{"formula": "interstitial B at the coincidence interface of NiAl(110) with Ru(0001)", "case": "one solute atom per 0.93 nm², matched at 8:15 surface cells, rotated by 30°, Ru strained by -0.2% and -2.2%", "xc": "PBEsol", "remark": "the same calculation in r2SCAN missed its lab check; an idealized interface, with no sites tried inside the Ru; the conductor would break within itself first", "Rice-Wang ΔW_sep per solute, solute retained on the cleaved Ru surface (< 0 embrittling) [eV]": 0.30}
{"formula": "clean hexagonal La2O3(0001)", "case": "F atom (bonded to 3 La of the surface; F-surface La 2.46 to 2.59 Å) of reacted XeF2 (split into Xe (on La) and 2 × F (on La)), adsorbed at a surface density of 0.83 × 10¹⁴ per cm²", "xc": "PBEsol ΔSCF on r2SCAN+rVV10 geometries", "remark": "its lab check passed, but had no case like this; other products may be lower; a little less sure, as it converged slowly", "binding energy Eb of the fluorine 1s level with respect to the vacuum level of the surface without adsorbates (calibrated to one measured line) [eV]": 689.06}
{"formula": "V_O defect in the interface region of SiO2 on Ge(001)", "case": "distance to interface 2 = 0.7 Å, in a-SiO2, nearest neighbors 1 × Ge, 1 × Si", "xc": "r²SCAN", "remark": "one site in one model; the same calculation in HSE06 missed its lab check", "effective correlation energy U (negative for negative-U behavior), charge state +1 [eV]": -1.30}
{"formula": "gaseous RuCl2(CO)4", "case": "name: tetracarbonyldichlororuthenium", "xc": "binary-encounter-Bethe (BEB) theory on G0W0 levels//ωB97X-D3(BJ)", "remark": "not checked against measurements", "total ionisation cross section σ_ion for 70 eV electrons [Å²]": 23.9, "total ionisation cross section σ_ion for 100 eV electrons [Å²]": 23.7, "total ionisation cross section σ_ion for 200 eV electrons [Å²]": 19.5, "total ionisation cross section σ_ion for 500 eV electrons [Å²]": 11.8, "total ionisation cross section σ_ion for 1000 eV electrons [Å²]": 7.24}
{"formula": "alpha-Al2O3", "sg": "R-3c", "case": "C on Al's site next to Y on Al's site, charge +2, spin 1/2, about C1 symmetry, nucleus: Al with 6 O at 1.81 to 2.01 Å, 2.01 Å from the atom with the most spin", "xc": "HSE06", "remark": "the isotropic part lacks core polarization", "²⁷Al Fermi contact coupling A_iso [MHz]": -11.4, "b(²⁷Al) = (A∥ − A_iso)/2 [MHz]": 0.79}
{"formula": "pristine amorphous InGaZnO4 surface", "case": "one impact of a neutral 25 eV Ar atom, at normal incidence, lateral offsets 0.86 Å from O (2.0 Å down from the top) and 1.02 Å from Zn (2.0 Å down from the top), surface at 0 K", "xc": "r²SCAN", "remark": "not checked against measurements; one trajectory, not a mean; a learned potential made the glass", "net energy change of the relaxed slab plus any departed species at rest, relative to the pristine slab and the free projectile [eV]": 1.50}
{"formula": "vacancy-compensated Y-doped Pca2₁ HfO2 (Y on 6.25% of cation sites, vacancies on 1.56% of O sites) with the dopants filling adjacent cation planes normal to b in turn", "case": "Hf30Y2O63 cell at its equilibrium lattice parameters", "xc": "r²SCAN", "mean static dielectric constant at fixed strain": 22.1, "static relative permittivity εr along the long axis a at constant strain": 19.3, "low-frequency dielectric constant along [010], clamped cell": 23.4, "low-frequency dielectric constant along [001], the polar axis, at constant strain": 23.6}
{"formula": "amorphous SiO_x network with stoichiometry x = 1.5 (represented by Si44O66)", "case": "reaction Si-O + HCl → Si-Cl + H-O of one molecule with one Si-O bond, one Si–O–Si linkage of 121° picked for low TS energy, reacting bond 1.66 Å, with 3 O and 1 Si on the attacked Si and 2 Si on the leaving O", "xc": "PBE0-D3(BJ) on r2SCAN+rVV10 geometries", "remark": "barely checked against measurements; the glass is a bond-switching model; probably about 0.2 eV too low, to judge by coupled cluster on molecules; a higher saddle may lie on the way", "energy of the activated complex relative to the free gas and the bare glass [eV]": 0.41, "reaction barrier measured from the molecule's most stable state beside the bond [eV]": 0.48}
{"formula": "amorphous GeSe", "case": "reaction Ge-Ge + HCl → Ge-Cl + H-Ge of one molecule with one Ge-Ge bond, at one 2.58 Å bond picked for a low transition state, with the attacked Ge bonded to 3 Se and 1 Ge, and the leaving Ge to 1 Se and 2 Ge at angles of 93° and 97° to the bond, before the molecule comes", "xc": "r2SCAN+rVV10", "remark": "a learned potential made the glass", "Bader charge on Ge at the site of attack [e]": 0.64, "atoms-in-molecules (AIM) net charge of the leaving germanium [e]": 0.40}
{"formula": "amorphous In-Ga-Zn oxide (In:Ga:Zn = 1:1:4)", "case": "O atom (bonded to 3 Zn; 2.98 Å from the defect) at an O vacancy with one H 2.9 Å away (charge -1; as H on metal; the missing O was bonded to 4 Zn; the metals nearest to the vacant site are Zn at 1.1 Å, Zn at 1.6 Å, Zn at 2.2 Å, Zn at 3.2 Å and Zn at 3.3 Å)", "xc": "HSE06 on r2SCAN geometries", "remark": "such values missed their lab check; a learned potential made the glass; metals trap two of the electrons, and in HSE06 such forms are almost never as stable as charge +1; includes a lasting rearrangement of the glass", "oxygen-17 quadrupolar coupling C_Q [MHz]": 4.57}
{"formula": "NO adsorbed on Ir(111) precovered with 1.9 hfac per nm²", "case": "1.61 nm² cell, hfac: hexafluoroacetylacetonate", "xc": "rev-vdW-DF2", "net Bader charge of the adsorbate [e]": -0.47, "change in surface work function after adsorption [eV]": 0.01, "highest harmonic vibrational frequency of the adsorbate [cm-1]": 1474}
{"formula": "Sb-doped anatase TiO2 (I41/amd) with 3.12% of the Ti sites substituted (9.1×10²⁰ cm⁻³)", "case": "periodic neutral impurities, r2SCAN lattice of the undoped host", "xc": "r²SCAN", "remark": "the same calculation in HSE06 missed its lab check", "relative change in optical effective mass due to spin-orbit coupling for the undoped host with rigid bands at the same electron density [%]": 0.0}
{"formula": "B substituting for Si at the coincidence interface of C54 TiSi2(001) with bcc Ta(110)", "case": "one solute atom per 1.18 nm², matched at 6:15 surface cells, rotated by 10.7°, Ta strained by 1.6% and 0.2%, with a the shortest axis and c the longest", "xc": "r²SCAN", "remark": "not checked against measurements; an idealized interface, with no sites tried inside the Ta; may depend strongly on the coverage; the conductor would break within itself first", "surface segregation energy of the solute from a substitutional site in bulk TiSi2 to the Ta fracture surface, negative when segregation is favorable [eV]": -1.56}
{"formula": "gaseous V(SiH3)Cl3", "case": "name: trichloro(silyl)vanadium", "xc": "binary-encounter-Bethe (BEB) theory on G0W0 levels//ωB97X-D3(BJ)", "remark": "not checked against measurements", "peak electron-impact TICS [Å²]": 18.2, "electron kinetic energy at the ionisation cross-section peak (E_peak) [eV]": 69}
{"formula": "amorphous oxide with a metal composition of In:Ga:Zn = 4:1:1", "case": "O atom (bonded to 4 In; to 3 In without the defect; 3.73 Å from the defect) at interstitial H (charge -1; as a hydroxyl; nearest metals In at 2.6 Å, In at 2.6 Å, In at 2.7 Å, Ga at 3.1 Å and In at 3.1 Å)", "xc": "LAK on r2SCAN geometries", "remark": "such values missed their lab check; a learned potential made the glass; metals trap two of the electrons, and in HSE06 such forms are almost never as stable as charge +1; includes a lasting rearrangement of the glass", "oxygen-17 quadrupolar coupling C_Q [MHz]": 2.34}
{"formula": "polar orthorhombic (Pca21) Hf0.5Zr0.5O2 with Be on 3.12% of the cation sites and compensating vacancies on 1.56% of the O sites", "case": "epitaxially strained to the (111) plane of the polar phase at +2% biaxial strain, in its own lowest-energy orientation, single Zr16Hf15BeO63 SQS", "xc": "LDA", "remark": "not checked against measurements", "shortest axis of the pseudocubic unit cell [Å]": 5.044, "intermediate pseudocubic lattice parameter [Å]": 5.057, "longest pseudocubic lattice constant [Å]": 5.222}
{"formula": "gaseous Nb(SiMe3)F4", "case": "name: tetrafluoro(trimethylsilyl)niobium", "xc": "binary-encounter-Bethe (BEB) theory on Hartree-Fock orbitals with an ωB97M-V threshold", "remark": "not checked against measurements", "peak electron-impact TICS [Å²]": 18.1, "electron kinetic energy at the ionisation cross-section peak (E_peak) [eV]": 90}
{"formula": "amorphous oxide with a metal composition of In:Ga:Zn = 1:4:1", "case": "O atom (bonded to 2 Ga and 1 Zn; 2.81 Å from the defect) at an O vacancy with one H 3.1 Å away (charge -1; as H on metal; the missing O was bonded to 3 Ga; the metals nearest to the vacant site are Ga at 1.6 Å, Ga at 2.3 Å, Ga at 2.6 Å, Ga at 3.0 Å and Zn at 3.2 Å)", "xc": "LAK on r2SCAN geometries", "remark": "such values missed their lab check; a learned potential made the glass; it may ionize in a larger cell; metals trap two of the electrons, and in HSE06 such forms are almost never as stable as charge +1; includes a lasting rearrangement of the glass", "oxygen-17 quadrupolar coupling C_Q [MHz]": 5.33}
{"formula": "perovskite BaTiO3 with 1 Sc and 1 Nb both substituting for Ti per 8 formula units", "case": "most favorable arrangement found, cell and ions relaxed, space group Cm (No. 8), referred to pseudo-cubic axes a ≤ b ≤ c", "xc": "LDA", "remark": "not checked against measurements", "a-axis lattice constant [Å]": 3.969, "unit-cell edge length b [Å]": 3.969, "cell parameter along the c axis [Å]": 4.005, "cell volume divided by the number of formula units [Å³]": 63.09, "avg. ∠M–X–M (X = anion linking MX₆ octahedra) [degrees]": 174.6, "max. cell-angle deviation from 90° [degrees]": 0.1}
{"formula": "Pb2ZrTiO6", "sg": "R3m", "case": "Re atom occupying a Ti lattice site", "xc": "HSE06", "remark": "spin-orbit coupling matters here, and is left out; less sure for a partly filled d or f shell; a charge may not be stable; the host's gap is unsure", "(+2/+1) charge transition level above the VBM [eV]": 1.99, "(+2/+1) charge transition level below the CBM [eV]": 1.93, "(+1/0) charge transition level above the VBM [eV]": 2.15, "(+1/0) charge transition level below the CBM [eV]": 1.77}
{"formula": "amorphous oxide with a metal composition of In:Ga:Zn = 2:1:2", "case": "O atom (bonded to 2 In and 2 Ga; 2.47 Å from the defect) at an O vacancy with one H 3.5 Å away (charge -1; as H on metal; the missing O was bonded to 2 In and 1 Zn; the metals nearest to the vacant site are In at 1.6 Å, Zn at 1.7 Å, Zn at 1.8 Å, In at 3.6 Å and Zn at 4.0 Å)", "xc": "HSE06 on r2SCAN geometries", "remark": "such values missed their lab check; a learned potential made the glass; metals trap two of the electrons, and in HSE06 such forms are almost never as stable as charge +1", "oxygen-17 quadrupolar coupling C_Q [MHz]": 3.11}
{"formula": "clean Ge(001)-2×1", "case": "reaction Al(CH3)3(g) → Al(CH3)2* + CH3* (dissociative adsorption; the two halves go to the two atoms of one dimer) at whichever two nearby dimer atoms give the lowest path (bare Ge and bare Ge), 2.56 nm² cell", "xc": "rev-vdW-DF2//r2SCAN+rVV10", "remark": "not checked against measurements", "reaction energy ΔE, separated reactants → product [eV]": -1.54}
{"formula": "otherwise H-terminated Ge(001)-(2×1)", "case": "reaction SbH3(g) → SbH2* + H* (dissociative adsorption; SbH2 goes to the Sn atom and H to the Ge atom) at the two atoms of one dimer (bare Ge and bare Sn), 2.56 nm² slab cell", "xc": "RPBE//r2SCAN+rVV10", "remark": "r2SCAN+rVV10 missed its lab check on barriers; one fragment hasn't reached its own site", "barrier height referenced to the adsorbed state [eV]": 0.40, "apparent barrier referenced to separated reactants [eV]": 0.20}
{"formula": "gaseous AlMe(NEtMe)", "case": "name: (ethylmethylamido)(methyl)aluminium", "xc": "G0W0@ωB97X-D3(BJ)//ωB97X-D3(BJ)", "remark": "not checked against measurements", "negative of the energy of occupied level 7 relative to vacuum, counted from the highest, degenerate levels grouped [eV]": 13.0, "negative of the energy of occupied level 8 relative to vacuum, counted from the highest, degenerate levels grouped [eV]": 13.8, "negative of the energy of occupied level 9 relative to vacuum, counted from the highest, degenerate levels grouped [eV]": 14.2, "negative of the energy of occupied level 10 relative to vacuum, counted from the highest, degenerate levels grouped [eV]": 14.7, "negative of the energy of occupied level 11 relative to vacuum, counted from the highest, degenerate levels grouped [eV]": 15.6, "negative of the energy of occupied level 12 relative to vacuum, counted from the highest, degenerate levels grouped [eV]": 16.3}